With r2SCAN+rVV10, we obtain for trimethylindium adsorbed on a full inhibitor layer of aniline (bound by aniline → C6H6N* + ½ H2; 4.5 per nm²), less one molecule per cell, on TiN(100) (clean surface) (simulation cell cross-section 1.78 nm²) a minimum interatomic distance between C of the adsorbed molecule and Ti of the substrate surface of 2.65 Å, an In height of the precursor above the pristine layer's top heavy atom of -1.5 Å and an adsorbate net charge from Bader analysis of -0.01 e.
With transition-state theory on HSE06-D3(BJ)//r2SCAN+rVV10, we obtain for the reaction N-H* + HfCp(NMe2)3 → N-Hf(C5H5)(NMe2)2* + HNMe2 (HfCp(NMe2)3 = (cyclopentadienyl)tris(dimethylamido)hafnium) at a full inhibitor layer of octylphosphonic acid (bound by OctPO3H2 + NH2* → PC8H18O3* + NH3; 4.3 per nm²), less one molecule per cell, on a-Si3N4 with 4.3 NH2/nm² and 4.3 NH/nm² (cell footprint 1.16 nm², gas pressure set to 10 Pa) (remark: not checked against measurements; from a constrained structure, not a true saddle; its edge-sharing tetrahedra may be unusually reactive; one patch of a glass that a learned potential made; the final products' energy is unknown; the reference layer relaxed to a lower form; the slab has a lower form; with estimated vibrations) a log₁₀ of the net reaction rate per surface site (s⁻¹) at 150 °C, side reactions ignored of -75.6, a log₁₀ of the net reaction rate per surface site (s⁻¹) at 250 °C, side reactions ignored of -62.0 and a log₁₀ of the net reaction rate per surface site (s⁻¹) at 350 °C, side reactions ignored of -52.7.